Simulation summary

[MACE-MPA-0 (machine-learned potential)] barium nickel phosphide BaNi2P2 (space group I4/mmm, tetragonal), (1 0 1) slab, 11.3 Å film: surface energy = 0.85 J/m2